Calculated properties

compound  system  theory  remark  result
a-InGaZnO4 at a low density of 5.24 g/cm³  O atom (bonded to 1 In, 1 Ga and 1 Zn at 1.83 to 2.13 Å), defect-free, quenched sample 3  LAK on r2SCAN geometries  such values missed their lab check; a learned potential made the glass  C_Q (e²qQ/h) of ¹⁷O 4.29 MHz
non-crystalline RuO2 skin on Ru(0001) carrying 3.8 OH groups per nm² (native oxide of ruthenium, modelled)  tricarbonyl(trimethylenemethane)ruthenium adsorbed on a full inhibitor layer of bis(dimethylamino)dimethylsilane (bound by SiMe2(NMe2)2 + H* → SiC4H12N* + C2H7N; 1.9 per nm²), 1.57 nm² cell, gas at 10 Pa  transition-state theory on optB88-vdW//r2SCAN+rVV10  not checked against measurements; its electronic state is in doubt; one patch of a glass that a learned potential made; with estimated vibrations  log10 of the equilibrium fractional coverage by the intact molecule at 250 °C, ignoring reactions -7.4
gas-phase reaction SiMe3(nPr) → SiHMe3 + propene  -  transition-state theory on r2SCAN-D4//PBE0-D3(BJ)  not checked against measurements  decadic logarithm of k∞ in s⁻¹ at a temperature of 200 °C -24.6; decadic logarithm of k∞ in s⁻¹ at a temperature of 300 °C -18.0; decadic logarithm of k∞ in s⁻¹ at a temperature of 400 °C -13.3
clean W(110)  bis(cyclopentadienyl)dimethylhafnium adsorbed on a full inhibitor layer of butylphosphonic acid (bound by BuPO3H2 → PC4H10O3* + ½ H2; 5.4 per nm²), 1.48 nm² cell  optB88-vdW//r2SCAN+rVV10  not checked against measurements  ΔE_ads for the molecularly adsorbed state (negative = stable) -0.77 eV
the reaction CH3C(O)CHCHC(CC)CC* → CH2C(O)CHCHC(CC)CC* + H* on Ru(10-11)  -  RPBE//rev-vdW-DF2  not checked against measurements  reaction energy at infinite separation of the adsorbed species -0.28 eV
gaseous HfOI  name: iodooxohafnium  binary-encounter-Bethe (BEB) theory on Hartree-Fock orbitals with an ωB97M-V threshold  not checked against measurements; Hartree-Fock's electronic state may differ from DFT's  electron-impact total ionization cross section (TICS) at 8 eV 0.0929 Å²; electron-impact total ionization cross section (TICS) at 10 eV 0.495 Å²; electron-impact total ionization cross section (TICS) at 12 eV 1.37 Å²; electron-impact total ionization cross section (TICS) at 15 eV 3.40 Å²; electron-impact total ionization cross section (TICS) at 20 eV 6.16 Å²; electron-impact total ionization cross section (TICS) at 30 eV 9.12 Å²
H atom transfer from adsorbed CH3CHCHC to the Si-terminated (112) surface of tetragonal WSi2, leaving CH2CHCHC*  -  rev-vdW-DF2  not checked against measurements; the surface itself rearranges  reaction energy at infinite separation of the adsorbed species -0.16 eV
gas-phase dissociative electron attachment e⁻ + Rh(MeCp)(CO)2 → Rh(MeCp)(CO)⁻ + CO  -  B2GP-PLYP-D3(BJ)//ωB97X-D3(BJ)  not checked against measurements  thermochemical reaction threshold ΔE(0 K) 0.95 eV